{"compound": "Re at the coincidence interface of Mo(110) with two sheets of graphene", "system": "one solute atom per 1.12 nm², matched at 16:22 surface cells, rotated by 6.2°, graphene strained by -0.1% and -2.6%", "method": "rev-vdW-DF2", "remark": "the same calculation in r2SCAN missed its lab check; an idealized interface, with no sites tried inside the graphene", "change in work of separation per solute atom (Rice-Wang model, solute left on the graphene surface, negative for embrittlement) [eV]": 7.76}
{"compound": "interstitial N at the coincidence interface of Al3Sc(111) with N-terminated wurtzite AlN(000-1)", "system": "one solute atom per 1.16 nm², matched at 4:13 surface cells, rotated by 13.9°, AlN strained by 3.2% and 3.2%", "method": "r²SCAN", "remark": "this method missed its lab check; an idealized interface, with no sites tried inside the AlN; the fracture surfaces are metastable; the conductor would break within itself first; includes a transfer of charge that parted faces wouldn't have", "solute-induced change in the work of separation per solute atom in the Rice-Wang model, solute on the AlN side after fracture (negative = embrittling) [eV]": 1.90, "shift in the work of separation per unit interface area due to segregation, for cleavage leaving the solute on AlN [J m-2]": 0.26}
{"compound": "Ru substituting for Al at the coincidence interface of NiAl(110) with Si-terminated 3C-SiC(111)", "system": "one solute atom per 1.16 nm², matched at 10:14 surface cells, rotated by 10.9°, SiC strained by 1.4% and -0.6%", "method": "r²SCAN", "remark": "this method missed its lab check; an idealized interface, with no sites tried inside the SiC; includes a transfer of charge that parted faces wouldn't have", "solute-induced change in the work of separation per solute atom in the Rice-Wang model, solute on the SiC side after fracture (negative = embrittling) [eV]": 1.45, "shift in the work of separation per unit interface area due to segregation, for cleavage leaving the solute on SiC [J m-2]": 0.20}
{"compound": "Mg on a grain-boundary Sc site in L12 Al₃Sc (Σ11 symmetric tilt, plane (113), axis [11̄0])", "system": "1.11 nm² per solute atom", "method": "RPBE", "remark": "not checked against measurements", "Δ(2γ_int) per solute atom in the Rice-Wang model, solute at its most stable site on either fracture surface (negative = embrittling) [eV]": -0.50}